Ti-Nb-Co compound TiNbCo4 (#216), Cr(Nb), 1 out of 4
functional: GGA-PBE
density of states within about 0.4 eV of the Fermi level: 1.511 states/eV per atom
spin polarisation near the Fermi level: -8.82 %
largest spin moment on one atom: 2.514 μB